Computed values

HISS run on Zr3HfO [No. 221] finished: density of states within about 0.2 eV of the Fermi energy = 0.534 states/eV per atom
r2SCAN meta-GGA run on Mg2Au2Al [C2/m] (remark: doubtful: the k-mesh, or the interpolation on it, may be too coarse) finished: Γ-point frequency of the computational cell's topmost phonon branch = 360.2 cm⁻¹
DFT (PBEsol) run on ZnCd2SSe2 [No. 156] (remark: without LO-TO splitting) finished: ω_max(Γ) = 303 cm⁻¹
DFT (PBEsol) run on B2NP [Pmc21], -3.6% biaxial strain in the (100) plane, other dimensions held finished: theoretical VBM–CBM gap = 0.5 eV
BEEF-vdW run on zinc metasilicate [No. 2] finished: lowest optical phonon frequency at Γ (imaginary shown as negative) = 81.86 cm⁻¹
r2SCAN+rVV10 run on IrNiHf2 [No. 225] finished: theoretical VBM–CBM gap = 0.0 eV
mBEEF run on CuLaO3 [No. 167], uniaxial [0001] strain of +1.2% finished: density of states within about 0.2 eV of the Fermi energy = 0.260 states/eV per atom, E_strained − E_unstrained = 0.211 meV/atom, tension-positive uniaxial stress = 2.133 GPa
HSE06 hybrid DFT run on IrAgNiCo [No. 25] finished: V/N = 14 Å3/atom
r2SCAN meta-GGA run on TiWGe2 [No. 187] finished: V/N = 16 Å3/atom
r2SCAN meta-GGA run on In2P2S2Te5Se [No. 1], uniaxial [010] strain of +0.5% (remark: doubtful: two programs disagree under PBEsol) finished: lattice parameter c = 8.737 Å
r2SCAN meta-GGA run on Co3Hf [No. 221] finished: lowest optical phonon frequency at Γ (imaginary shown as negative) = 126.0 cm⁻¹
GAM run on Zn2Cu4HfMg [No. 123] finished: density of states within about 0.2 eV of the Fermi energy = 0.367 states/eV per atom